When the Cl_O defect in amorphous InGaZnO4 with a low mass density of 4.75 g cm⁻³ is calculated with HISS (remark: a learned potential made the glass; not checked against measurements; some of its traps are shallow in r2SCAN, and may ionise in a larger cell), the std. dev. of the charge-state transition level ε(+1/-1) over sites is 0.19 eV.